Simulation summary

crystal  case  functional  remark  charge-state transition level (0/-) under the CBM [eV]  charge-state transition level (0/-) referenced to the VBM [eV]
O interstitial defect in amorphous InGaZnO₄  at a site where it rests at charge 0 as a peroxide ion, with O bonded to Ga at 1.88 Å, Zn at 2.07 Å, and O bonded to Zn at 2.00 Å, Zn at 2.22 Å  r2SCAN meta-GGA  a learned potential made the glass; not checked against measurements, and a related check on crystals missed; a single hole may be bound too weakly; one site in one model  0.64  0.80